Calculated properties

Calculations on CdMn₈Ta₃ (P3m1) with GAM yield a magnetic moment per atom of 0.61 μB per atom.
With PET-OMAD-S (machine-learned potential), we obtain for Bi₄Cd₃Cu₄Mg (P4̄3m) a polycrystalline longitudinal sound velocity of 3.205 km s⁻¹, a S-wave velocity of the polycrystalline material of 1.584 km s⁻¹ and a Debye temperature (elastic) of 189.5 K.
Calculations on Ge₁₀NbNi₂TaTi₂ (I4/mmm) with HSE06 yield a calculated VBM–CBM gap of 0.00 eV.
With HSE06, we obtain for CoHg₄Y₅ (P4/mmm) (at 0.5 GPa) a DOS near EF (about ±0.2 eV) of 0.509 states/eV per atom, a spin polarization ratio near the Fermi energy of 0.43 % and a largest atomic spin magnetic moment of 1.813 μ_B.
Calculations on BeCuGaSe₃ (Cc) (-0.5% biaxial strain in the (001) plane) with HSE06 yield a volume per atom of 20.1 Å^3/atom.
Calculations on InGaAl8As4Bi6 (Pm) with PBEsol yield a R(589 nm) of 42.72 %, an optical constant n at 589 nm of 4.239, an optical extinction coefficient at a wavelength of 589 nm of 1.468, an optical constant n at 193 nm of 0.823 and an optical extinction coefficient at a wavelength of 193 nm of 2.181.
Calculations on CdS2O7 (P-1) with r2SCAN (remark: doubtful: it includes the strain energy of another functional's geometry) yield a ΔEf of -1.45 eV per atom.
Calculations on As4Se2S3 (C2/c) (-3.6% uniaxial strain along [100]) with r2SCAN+rVV10 yield an average electron effective mass of 0.55 mₑ.
With MS1, we obtain for P₂SiSn (I4̄2d) a volume per atom of 21.6 Å^3/atom.
With r2SCAN+D3(BJ)-ATM, we obtain for C₅H₄N₂O₃S₂ (P1̄) a ΔEf of -0.45 eV per atom.
Calculations on Cs₂IN₃ (P4/mbm) (on the lattice of Cs2N3Br) with r2SCAN yield a Hill shear modulus of 10.72 GPa, a Hill Young's modulus EH of 27.99 GPa, an elastic stiffness constant C11 of 38.95 GPa, an elastic stiffness constant C12 of 16.40 GPa and an elastic stiffness constant C13 of 18.21 GPa.
With evGW@r2SCAN, we obtain for RbReO4 (I41/a) (+1% biaxial strain in the (100) plane) a calculated VBM–CBM gap of 8.41 eV.
With r2SCAN, we obtain for C₄H₁₀Se (P1) (remark: doubtful: the k-points may have missed a band edge, or a crossing of bands) an average electron effective mass of 1.19 mₑ.
With GAM, we obtain for RuCo2NiGe2 (P3m1) (remark: doubtful) a ΔEf of -0.27 eV per atom.
Calculations on Na₅NpO₆ (C2/m) (+2.25% biaxial strain in the (100) plane, other dimensions held) with HSE06 yield a calculated min. direct gap of 3.287 eV.
With HISS, we obtain for Ni₃Te₄ (R3̄m) a calculated VBM–CBM gap of 0.00 eV.
With r2SCAN+D3(BJ), we obtain for C₁₄H₁₂N₂Se₄ (P1̄) (at 2 GPa) a cell length a of 4.249 Å, a b-axis lattice constant of 8.842 Å, a cell length c of 9.257 Å, a density ρ of 2.572 g/cc and a mean NN distance of 1.213 Å.
With HSE06, we obtain for CsHSb (C2/m) an average electron effective mass of 0.46 mₑ.
Calculations on Hf2ZnAl (Amm2) with HSE06 (remark: doubtful: it includes the strain energy of another functional's geometry) yield a ΔEf of -0.32 eV per atom.
With PBEsol, we obtain for In₃IrScSn₂Y₂ (Amm2) (remark: without LO-TO splitting) a highest phonon wavenumber at q = 0 (without LO–TO splitting) of 197 cm-1.
With r2SCAN, we obtain for Pu2C3-type C₃Y₂ (+1.6% uniaxial strain along [001]) a DOS near EF (about ±0.4 eV) of 0.338 states/eV per atom, an energy difference ΔE with respect to the unstrained lattice of 2.411 meV/atom and a uniaxial stress (tension positive) of 3.480 GPa.
With r2SCAN, we obtain for As₄Cd₂PbSi (I4̄2m) a volume per atom of 26.9 Å^3/atom.
With PET-OMAD-S+D3(BJ) (machine-learned potential), we obtain for CaGaAlSe2TeS (P1) a Hill shear modulus of 16.81 GPa, a Hill Young's modulus EH of 42.91 GPa, a polycrystalline Poisson's ratio ν (Hill average) of 0.277, a polycrystalline longitudinal sound velocity of 3.512 km s⁻¹, a S-wave velocity of the polycrystalline material of 1.952 km s⁻¹ and a Debye temperature (elastic) of 223.0 K.
With SCAN, we obtain for B₂TiW (Amm2) a DOS near EF (about ±0.2 eV) of 0.192 states/eV per atom.
With PBEsol, we obtain for CdMn3Se2Te2 (R3m) (at 2 GPa) (remark: not the ground state) a volume per atom of 26.9 Å^3/atom.
With PBEsol, we obtain for AuCo₂CuPt₄ (P4mm) (-3% biaxial strain in the (110) plane) a DOS near EF (about ±0.2 eV) of 0.901 states/eV per atom, a spin polarization ratio near the Fermi energy of -46.34 %, a largest atomic spin magnetic moment of 1.946 μ_B, an energy difference ΔE with respect to the unstrained lattice of 23.12 meV/atom and a half-trace of the in-plane stress tensor (compression negative) of -9.433 GPa.
With r2SCAN, we obtain for CsCl-type CoSi (Pm3̄m) (spins alternating (110) planes) (remark: doubtful: it includes the strain energy of another functional's geometry) an energy relative to the ferromagnetically initialized state of 126.5 meV per Co atom.
Calculations on NbMoS4 (R3m) (at 4.5 GPa) with HSE06+D3(BJ) yield a calculated VBM–CBM gap of 0.00 eV.
With r2SCAN, we obtain for P3Cl14Br (I4/m) a volume per atom of 26.4 Å^3/atom.
Calculations on Al₃As₄B₂Sb (Cm) with r2SCAN yield a ⟨d⟩ from the Al site to its 4 NNs of 2.449 Å.
With SevenNet-l3i5 (machine-learned potential), we obtain for Al₄Ni₇Sn (P3̄m1) a minimum optical phonon frequency ω_min at the Γ point (imaginary modes negative) of 65.14 cm-1.
With HSE06, we obtain for As₂CuNa₅ (R3̄m) a volume per atom of 22.8 Å^3/atom.